First-principles data

Formula; Case; Method; Remark; Vertical level above valence band of amorphous InGaZnO4 (charge 0 to -1) [eV]; Relaxation energy after the vertical transition (charge 0 to -1) [eV]; Vertical level above valence band of amorphous InGaZnO4 (charge -1 to 0) [eV]; Relaxation energy after the vertical transition (charge -1 to 0) [eV]; Mass-weighted displacement ΔQ between the charge states (0/-1) [amu^½ Å]
N substituting for O near the a-Al2O3/a-InGaZnO4 interface; 1.4 Å into the amorphous Al2O3 from interface 2, at a site bonded to 3 Al; HSE06; "one site in one model; this method missed its lab check"; 3.33; 1.16; 0.38; 1.79; 4.6